Calculated properties

crystal  space group  case  functional  remark  isotropic ⁹¹Zr hyperfine coupling a [MHz]
monoclinic ZrO2  P21/c  Se at the O position (Se_O), charge +1, spin 1/2, on the O site with 3 Zr at a mean 2.09 Å, about C1 symmetry, nucleus: Zr with 6 O at 2.05 to 2.28 Å and 1 Se at 2.54 Å, 2.54 Å from the atom with the most spin  PBEsol on HSE06 geometries  this charge is never the stable one; the isotropic part is numerically unsure by about 3 MHz; the isotropic part lacks core polarization  -14.3